Calculated properties

Within transition-state theory on rev-vdW-DF2//r2SCAN+rVV10, the reaction RuCpEt(CO)2 → Ru(C5H5)(CO)2* + Et* (RuCpEt(CO)2 = dicarbonyl(cyclopentadienyl)(ethyl)ruthenium) at a full inhibitor layer of butanethiol (bound by BuSH → C4H9S* + ½ H2; 5.6 per nm²), less one molecule per cell, on TiN(100) (clean surface) (1.78 nm² cell, gas at 10 Pa) (remark: not checked against measurements; from a constrained structure, not a true saddle; its electronic state is in doubt; the final products' energy is unknown; the inhibitors move aside, over an unknown barrier; the reference layer relaxed to a lower form; with estimated vibrations) is found to have a log10 of the net rate per site in s⁻¹, ignoring competing reactions (150 °C) of -44.6, a log10 of the net rate per site in s⁻¹, ignoring competing reactions (250 °C) of -36.2 and a log10 of the net rate per site in s⁻¹, ignoring competing reactions (350 °C) of -30.4.
SiH2I2 adsorbed on a full inhibitor layer of butanethiol (bound by BuSH → C4H9S* + ½ H2; 6.1 per nm²) on clean W(110) (1.48 nm² cell) was studied in r2SCAN+rVV10, where its shortest distance from the molecule's Si to an inhibitor's H equals 3.08 Å, its height of the precursor's Si above the undisturbed layer's top heavy atom equals 2.6 Å and its net Bader charge of the adsorbed molecule equals 0.02 e.
Within r2SCAN+rVV10, the reaction Ru(acac)2(CO)2 → Ru(acac)(CO)2* + acac* (Ru(acac)2(CO)2 = bis(acetylacetonato)dicarbonylruthenium) at a full inhibitor layer of aniline (bound by aniline → C6H6N* + ½ H2; 5.4 per nm²), less one molecule per cell, on clean Cu(111) (1.48 nm² cell) (remark: a surface atom is drawn up, over an unknown barrier; an unconfirmed saddle; the inhibitors move aside, over an unknown barrier) is found to have a Bader charge of the reacting Cu atom at the transition state of 0.69 e and a Bader charge of the reacting Ru atom at the transition state of 1.16 e.
The reaction Ta(NtBu)(NMe2)3 → C10H26N4Ta* + H* (by C-H scission; Ta(NtBu)(NMe2)3 = (tert-butylimido)tris(dimethylamido)tantalum) at a full inhibitor layer of butanethiol (bound by BuSH → C4H9S* + ½ H2; 5.7 per nm²) on clean Ru(0001) (1.57 nm² cell, gas at 10 Pa) was studied in transition-state theory on r2SCAN+rVV10 (remark: not checked against measurements; a surface atom is drawn up, over an unknown barrier; from a constrained structure, not a true saddle; the final products' energy is unknown; with estimated vibrations), where its log10 of the net rate per site in s⁻¹, ignoring competing reactions (150 °C) equals -61.0, its log10 of the net rate per site in s⁻¹, ignoring competing reactions (250 °C) equals -50.7 and its log10 of the net rate per site in s⁻¹, ignoring competing reactions (350 °C) equals -43.7.
The reaction O-H* + Si(nPr)Cl3 → O-Si(nPr)Cl2* + HCl (Si(nPr)Cl3 = trichloro(propyl)silane) on amorphous HfO$_{2}$ with 6.7 OH per 100 Å² of surface (1.19 nm² cell) was studied in optB88-vdW//r2SCAN+rVV10 (remark: r2SCAN+rVV10 missed its lab check on barriers; a higher saddle may lie on the way; one patch of a glass that a learned potential made; other bonds change too; the saddle may be that of another motion), where its transition-state energy (relative to the separated reactants) equals -0.59 eV and its largest barrier from a minimum on the path itself equals 0.79 eV.
Within HSE06-D3(BJ)//r2SCAN+rVV10, the reaction O-H* + Hf(NMe2)4 → O-Hf(NMe2)3* + HNMe2 (Hf(NMe2)4 = tetrakis(dimethylamido)hafnium) at a full inhibitor layer of (dimethylamino)dimethyl(octyl)silane (bound by SiMe2(nOct)(NMe2) + H* → SiC10H23* + C2H7N; 2.8 per nm²), less one molecule per cell, on amorphous SiO$_{2}$ with 4.1 OH per 100 Å² of surface (1.45 nm² cell) (remark: not checked against measurements; one patch of a glass that a learned potential made; the reference layer relaxed to a lower form; the slab has a lower form) is found to have a transition-state energy (relative to the separated reactants) of -0.09 eV, an activation barrier (from the adsorbed state) of 0.76 eV, a reaction energy (from the separated reactants to the adsorbed products) of -1.21 eV and a reaction energy (from the separated reactants to the separated products) of -0.87 eV.